Simulation summary

O4Pr4Se3 [Amm2], temperature: 300 K; DFT (r2SCAN); phonon frequency below which 50% of the heat is carried: 54 cm⁻¹; phonon frequency below which 90% of the heat is carried: 172 cm⁻¹
chalcopyrite GaAs0.5P0.5 [I-42d], negative charge carriers (e⁻); r2SCAN+SOC; thermoelectric power (TEP) at 900 K with doping of 1e+18 per cubic centimetre: -680 uV/K; thermoelectric power (TEP) at 900 K with doping of 1e+19 per cubic centimetre: -482 uV/K; thermoelectric power (TEP) at 900 K with doping of 1e+20 per cubic centimetre: -290 uV/K; thermoelectric power (TEP) at 900 K with doping of 1e+21 per cubic centimetre: -128 uV/K
brucite Mg(OH)2 [P-3m1], holes; HSE06+SOC; thermoelectric power (TEP) at 300 K with doping of 1e+18 per cubic centimetre: 746 uV/K; thermoelectric power (TEP) at 300 K with doping of 1e+19 per cubic centimetre: 548 uV/K; thermoelectric power (TEP) at 300 K with doping of 1e+20 per cubic centimetre: 352 uV/K; thermoelectric power (TEP) at 300 K with doping of 1e+21 per cubic centimetre: 165 uV/K
BBa2N3Sr [P4/mmm], negative charge carriers (e⁻); HSE06+SOC; thermoelectric power (TEP) at 900 K with doping of 1e+18 per cubic centimetre: -565 uV/K; thermoelectric power (TEP) at 900 K with doping of 1e+19 per cubic centimetre: -369 uV/K; thermoelectric power (TEP) at 900 K with doping of 1e+20 per cubic centimetre: -190 uV/K; thermoelectric power (TEP) at 900 K with doping of 1e+21 per cubic centimetre: -112 uV/K
β-stannous selenide, Se 3d, reference: 2H-NbSe2, in space group 194; DFT (r2SCAN); binding energy below the valence band edge: 53.55 eV; core-level shift: 0.45 eV; initial-state BE shift: 0.35 eV; relaxation contribution to the binding energy shift: 0.10 eV
YN [P63/mmc]; HSE06+SOC; intrinsic S_aa(900 K): -371 uV/K; thermoelectric power of the undoped crystal parallel to the c axis at 900 K: 136 uV/K
As4SSc5 [Immm]; DFT (r2SCAN); maximum phonon energy: 36 meV
Al3O7SrY [Cmm2], valence-band holes; HSE06+SOC (remark: The holes are so heavy that they may hop rather than move in bands, which the calculation assumes); thermoelectric power (TEP) at 300 K with doping of 1e+18 per cubic centimetre: 705 uV/K; thermoelectric power (TEP) at 300 K with doping of 1e+19 per cubic centimetre: 506 uV/K; thermoelectric power (TEP) at 300 K with doping of 1e+20 per cubic centimetre: 308 uV/K; thermoelectric power (TEP) at 300 K with doping of 1e+21 per cubic centimetre: 114 uV/K
Li3PS4 [Pmn21]; DFT (r2SCAN); maximum TSM electromechanical coupling k²: 4.5 %; max. e31,f (clamped film): 0.30 C/m²; highest figure of merit for piezoelectric energy harvesting: 1.6 GPa
Co2Te4Zn [Fd-3m], temperature: 600 K; DFT (r2SCAN); median phonon mean free path for heat conduction: 63 nm; thermal-conductivity-weighted median phonon group velocity: 2.2 km/s; median lifetime of the phonons responsible for heat conduction: 25 ps
Hf2PdRuSb2 [I-42d], negative charge carriers (e⁻); r2SCAN+SOC (remark: The undoped crystal's own electrons and holes change the coefficient by 10 μV/K or more up to 10¹⁹ per cm³ at 900 K, and the second set's often at heavier doping and lower temperature too. Those values hang on the gap, and on giving electrons and holes the same relaxation time. HSE06 gives these bands a gap of 1.12 eV); maximum power factor per unit relaxation time (PF/τ) at 300 K: 6.8 ×10¹⁰ W/(m K² s); maximum power factor per unit relaxation time (PF/τ) at 600 K: 19 ×10¹⁰ W/(m K² s); maximum power factor per unit relaxation time (PF/τ) at 900 K: 33 ×10¹⁰ W/(m K² s)
AlTaO4 (aluminum orthotantalate) [I41md]; DFT (r2SCAN); ε_∞: 4.31; phonon contribution to the static permittivity: 25.2; refractive index n: 2.07; optical birefringence: 0.027; electronic zero-frequency reflectivity R(0): 0.122; electronic polarizability: 7.74 Å³ per formula unit
BiCdISe2 [C2/m], temperature: 300 K; r2SCAN+rVV10; a-axis lattice thermal conductivity of a single 100 nm grain: 0.48 W m⁻¹ K⁻¹; intragrain lattice thermal conductivity along b for a grain size of 100 nm: 0.84 W m⁻¹ K⁻¹; κ_L ∥ c (within one 100 nm grain): 0.43 W m⁻¹ K⁻¹
tetradymite-type Bi2SeTe2, valence-band holes; r2SCAN+SOC (remark: The undoped crystal's own electrons and holes change the coefficient by 10 μV/K or more up to 10¹⁸ per cm³ at 300 K, up to 10¹⁹ at 600 K and up to 10²⁰ at 900 K, and the second set's often at heavier doping and lower temperature too. Those values, of which some even have their sign reversed, hang on the gap, and on giving electrons and holes the same relaxation time. r2SCAN usually makes a gap too narrow. HSE06 gives these bands a gap of 0.27 eV); maximum power factor per unit relaxation time (PF/τ) at 300 K: 20 ×10¹⁰ W/(m K² s); maximum power factor per unit relaxation time (PF/τ) at 600 K: 37 ×10¹⁰ W/(m K² s); maximum power factor per unit relaxation time (PF/τ) at 900 K: 68 ×10¹⁰ W/(m K² s)
BeCdSe2 [Cm], negative charge carriers (e⁻); r2SCAN+SOC; thermoelectric power (TEP) at 900 K with doping of 1e+18 per cubic centimetre: -425 uV/K; thermoelectric power (TEP) at 900 K with doping of 1e+19 per cubic centimetre: -234 uV/K; thermoelectric power (TEP) at 900 K with doping of 1e+20 per cubic centimetre: -87 uV/K
NbO2 (niobium(IV) oxide) [I41/a], valence-band holes; HSE06+SOC; thermoelectric power (TEP) at 600 K with doping of 1e+18 per cubic centimetre: 803 uV/K; thermoelectric power (TEP) at 600 K with doping of 1e+19 per cubic centimetre: 605 uV/K; thermoelectric power (TEP) at 600 K with doping of 1e+20 per cubic centimetre: 406 uV/K; thermoelectric power (TEP) at 600 K with doping of 1e+21 per cubic centimetre: 210 uV/K